Calculated properties

Q: What does r²SCAN+rVV10 give for FrLuMnSe3 [Cmcm]?
A: The average volume per atom is 29.9 A^3/atom.

Task: estimate the DFT-r2SCAN result for LiSiBS4 [I-4].
Answer: ab-plane hole mass 1.2 m0 and hole effective mass along c 0.79 m0